Calculated properties

1. cubic AgPtScZn (F-43m), (110) facet, 4.5 Å film: HSE density of states within about 0.2 eV of the Fermi level 0.497 states/eV per atom
2. trigonal O6PbRu2 (P-31m), (10-11) facet, 13.4 Å film: r²SCAN mean distance to the nearest neighbour 1.921 Å, distance between the film's outermost nuclei 13.39 Å, shortest distance between two atoms 1.680 Å
3. rhombohedral Al2Ga4N3P3 (R3), neutral Va_P defect (site 1 of 3), 24-atom cell: r²SCAN mean outward shift of the defect site's first shell of neighbours -0.275 Å, largest shift of a host atom 0.310 Å
4. Bi2MgTe4, Sn_Bi defect in a sheet, 1 in 8: r²SCAN+rVV10 (remark: doubtful: the moment doesn't fit the electron count, so bands are partly filled on this k-mesh) net spin moment of the cell 0.552 μB, largest spin moment on one atom 0.080 μB
5. hexagonal Fe3Si (P63/mmc), (0001) facet, 8.1 Å film: GGA-PBEsol work function 5.02 eV
6. rhombohedral KLi6O6Ta (R-3m), neutral Va_K defect, 56-atom cell: HSE (remark: doubtful: the run may have ended in a false, metastable or unconverged electronic or spin state) calculated gap between filled and empty levels 0.000 eV
7. tetragonal Au2Ti (I4/mmm), Rh_Ti defect, 1 in 9: MACE-MPA-0 (machine-learned potential) substitution energy 1.57 eV
8. Y3Au2Ag3 (P31m), neutral H interstitial, 24-atom cell, from the pure elements: HSE (remark: doubtful: it includes the strain energy of another functional's geometry) formation energy -0.20 eV
9. tetragonal Al3Ni2 (I4/mmm): AM05 calculated band gap 0.00 eV
10. tetragonal La3RuTe2 (I4/mmm), Ba_La defect (6-fold site), 1 in 15: PET-MAD-S 1.6 (machine-learned potential) substitution energy -0.08 eV
11. tetragonal BaCu2O2 (I41/amd), Y_Ba defect, 1 in 6: r²SCAN lattice constant a 5.743 Å, lattice constant c 9.683 Å, mean distance from the doped site to its 6 nearest neighbours 2.331 Å, change in volume per atom -3.047 %
12. tetragonal ordered Hf0.5Zr0.5O2 (I41md), Bi_Hf defect, 1 in 4: GGA-PBEsol net spin moment of the cell 1 μB, largest spin moment on one atom 0.143 μB
13. cubic MgRh2Si (Fm-3m), neutral Va_Mg defect, 32-atom cell: DFT-LDA density of states within about 0.4 eV of the Fermi level 0.256 states/eV per atom
14. monoclinic AuCa2CdZn4 (Pm): SOGGA (remark: doubtful: it includes the strain energy of another functional's geometry) energy of mixing from CaAuZn2 and CaCdZn2 in the Cmcm structure 13.35 meV/atom
15. Cd2ZnSe3 (Imm2), (010) surface, 18.9 Å film: PET-OMAD-S (machine-learned potential) surface energy 0.35 J/m²
16. Ba2Mg4Sn3Sb (P-4m2), Ge substituting for Sb, 1 in 4: r²SCAN (remark: doubtful) density of states within about 0.4 eV of the Fermi level 0.242 states/eV per atom